DFT results

monoclinic Ge5TeSe4 (C2/m, monoclinic) was studied in r2SCAN, where its V/N equals 23.1 Å³/atom.
monoclinic LiCa3ErO5 (C2, monoclinic) was studied in r2SCAN (remark: without LO-TO splitting), where its highest-frequency Γ mode without LO–TO splitting equals 561 cm-1.
tetragonal Ti4NiAg2 (I4/mmm, tetragonal) was studied in r2SCAN, where its V/N equals 16.0 Å³/atom.
Within r2SCAN, a (11-1)-oriented surface of monoclinic B4C (Cm, monoclinic) (remark: may be polar) is found to have a specific surface energy of 3.52 J m-2.
rhombohedral KLa4SiTe4 (R-3m, rhombohedral) was studied in r2SCAN, where its V/N equals 35.5 Å³/atom.
tetragonal RbNa2Th2Mg4P4N2F (I4/mmm, tetragonal) was studied in r2SCAN+rVV10, where its V/N equals 20.2 Å³/atom.
orthorhombic BaLu2S4 (Cmcm, orthorhombic) was studied in r2SCAN, where its E_f equals -2.40 eV atom⁻¹.
Within r2SCAN, Ti2NCl2 (P-3m1) is found to have a shear modulus of 26 GPa and an elastic modulus of 66 GPa.
orthorhombic GaAlSiO5 (Pnma, orthorhombic) was studied in r2SCAN, where its E_f equals -2.81 eV atom⁻¹.
orthorhombic EuHfS3 (Pnma, orthorhombic) was studied in r2SCAN, where its magnetic moment equals 0.00 μB per atom.
orthorhombic Al2(B3O7)(OH) (Pnma, orthorhombic) was studied in r2SCAN, where its E_f equals -2.69 eV atom⁻¹.
cubic Ca3Al2Ge3O12 (Ia-3d, cubic) was studied in r2SCAN, where its calculated density equals 4.35 g cm⁻³, its decomposition energy (negative if stable) equals -50 meV/atom and its energy of cohesion equals 5.72 eV atom⁻¹. When it is measured, the density is 4.37 g/cm³ (garnet, powder, buoyancy in n-octane).
tetragonal Ba4La2Cu5TiO14 (P4/mmm, tetragonal) was studied in r2SCAN, where its B0 equals 113 GPa.
tetragonal Y2O2Te (I4/mmm, tetragonal) was studied in HSE06, where its calculated minimum direct band gap equals 3.04 eV, its calculated fundamental gap including spin–orbit effects equals 1.62 eV, its calculated density equals 5.87 g cm⁻³ and its decomposition energy (negative if stable) equals -102 meV/atom.
orthorhombic Mn6Si5 (Ibam, orthorhombic) was studied in r2SCAN, where its site magnetic moment (max.) equals 3.30 Bohr magnetons, its magnetic polarization J equals 1.29 T, its modulus of the electron spin polarization P(EF) equals 18 % and its energy of the lowest non-ferromagnetic order relative to the ferromagnetic state equals 15 meV per magnetic atom.
Within r2SCAN, Mg2Pd7CdB2 (Cmmm) is found to have an E_f of -0.47 eV atom⁻¹.